Calculated properties

KYIn2Cl6 [R3], Sr substituting for Y, 1 in 4 | DFT (r2SCAN) | substitutional energy: 1.55 eV
TiTaCo₂AlNi₃ [#25] | MACE-MPA-0 (machine-learned potential) | volume: 12.6 Å^3/atom